According to DD-r2SCANH, SrTa₄O₁₁ in P6₃22, hexagonal has a calculated max. energy gap near E_F of 5.806 eV and a calculated HOMO-LUMO gap of 5.806 eV.

According to PBEsol, the (010) surface plane of Ru₂Co₃Ni₂ in Cm, monoclinic (film thickness 8.9 Å) (remark: doubtful) has a mean nearest-neighbour (NN) spacing of 2.435 Å, an extent of the slab's atomic coordinates along the surface normal of 7.048 Å and a minimum interatomic distance of 2.396 Å.

According to r2SCAN+D3(BJ), Sr incorporated on the Hf sublattice (SrHf) in 1T-HfTe₂ (1 in every 9 substituted) has an energy of substitution of 0.46 eV.

At the PBEsol level, the (10-10) surface of IrAl6Si2 in P-62m (5.8 Å film) shows a vacuum work function of 4.22 eV.

At the HSE06 level, HfSiSe₄ in I4₁/a, tetragonal shows a volume per atom of 21.6 Å³/atom.

At the HSE06 level, CsKS in Pnma, orthorhombic (remark: doubtful) shows a reciprocal of the direction-averaged inverse hole effective mass of 1.839 m_0.

According to r2SCAN, SrMgZn in P6̄m2, hexagonal has a bulk elastic modulus of 28 GPa.

At the MS-B86bl level, the (110) surface plane of NbIr₄Al₅ in P4/mmm, tetragonal (film thickness 8.4 Å) shows a density of electronic states g(E) within roughly 0.2 eV on either side of the Fermi level of 0.431 states/eV per atom.